Simulation summary

With GGA-PBEsol, we obtain for the hexagonal SnFe3(0001) surface (space group P63/mmc, hexagonal) (t_film = 8.5 Å) a work function of 4.64 eV.

Calculations on Na3As-type Rb3As with LDA (remark: doubtful: it includes the strain energy of another functional's geometry) yield a formation enthalpy of -0.30 eV/atom.

With PET-OMat-S (machine-learned potential), we obtain for SnSiC2 (space group P63mc) a V/N of 13.4 Å3/atom.

Calculations on neutral V(N) (site 2 of 6) in trigonal AlGa3In2N6 (space group P3m1, trigonal) (36-atom simulation cell) with GGA-PBE (remark: doubtful) yield a net spin magnetization integrated over the cell of 0.124 μB and a maximum local spin moment of 0.013 μB.

Calculations on a (100)-oriented film of CoRuGeSi (thickness t ≈ 14 Å (ordered-cell indices), Sn substitution at the outermost Ge sites) with GGA-PBE yield a net magnetization of 0.08 μB/atom.

With LDA, we obtain for tetragonal AlRu2Ta (space group P4/mmm, tetragonal) (remark: doubtful: it includes the strain energy of another functional's geometry) a formation enthalpy of -0.62 eV/atom.

Calculations on the (001) surface of monoclinic ZrO2 (space group P21/c) (10.3 Å film) with LDA yield an IP of 7.33 eV.

With SevenNet-0 (machine-learned potential), we obtain for the hexagonal SnNi3(0001) surface (space group P63/mmc, hexagonal) (t_film = 6.3 Å) a γ_surf of 1.22 J/m2.

Calculations on monoclinic Ga3In3AsP2Sb3 (space group Pm, monoclinic) with GGA-PBEsol yield a formation enthalpy of -0.14 eV/atom.

With GGA-PBEsol, we obtain for the (010) surface of Ni2GeSi (space group Pmc21) (17.0 Å film) a work function of 4.43 eV.

With r2SCAN+D3(BJ), we obtain for GaAl2AsSb2 (space group Imm2) a theoretical E_gap of 0.85 eV.

Calculations on SnGeSi8C10 (space group Pm) with revPBE yield a hole effective mass (harmonic mean over directions) of 0.629 m_0.